Computed values

crystal; symmetry; theory; remark; result
In2GaN3; Cc; DFT (r2SCAN); -; magnetic moment per atom 0.00 μB/atom
MnFe5Si4; R-3m; a learned potential, on a structure that the potential relaxed and DFT didn't; -; "equilibrium volume V_0 from ML force field relaxation only (no DFT relaxation) 10.54 Å3/atom; energy of formation ΔE_f from a machine-learned interatomic potential at the geometry optimized with that potential rather than DFT -0.341 eV per atom; MLIP energy above competing phases (MLIP-relaxed structure, no DFT relaxation) 11 meV/atom"
Ga3KO5; P212121; hybrid DFT (HSE06); -; calculated bandgap energy 4.27 eV
AuY2KO4; P-3m1; HSEsol; -; atomic volume 15.8 Å3/atom
Ru3Zr4FeTe4; P-43m; r2SCAN+rVV10; -; magnetic moment per atom 0.00 μB/atom
Gd7AlV8O32; Fmm2; hybrid DFT (HSE06); the magnetic order is undecided; magnetic moment per atom 0.15 μB/atom
AgK2SbTe3; P213; r2SCAN+rVV10; -; "shear modulus G 8 GPa; modulus of elasticity 21 GPa"
Hf3Si4SbTe; Cmcm; DFT (r2SCAN); -; magnetic moment per atom 0.00 μB/atom